Calculated properties

formula	symmetry	system	experiment	theory	calculated smallest direct gap [eV]
PbSb2O6-type CaSb2O6	-	(11-20) facet, 7.9 Å slab	-	GGA-PBE	1.636
AgGaNBr	R3m	(11-20) facet, 10.0 Å slab	-	LDA	0.660
orthorhombic CaCl2	Pnnm	(001) facet, 10.3 Å slab	bulk CaCl2 (Pnnm): band gap 10.5 eV (single crystal, XPS and quantum yield)	rSCAN	5.724
WS2	P63/mmc	sheet, 1 layer	bulk WS2 (P63/mmc): smallest direct gap 1.98 eV (300 K, A exciton transition energy, exciton binding not added)	optB88-vdW	1.823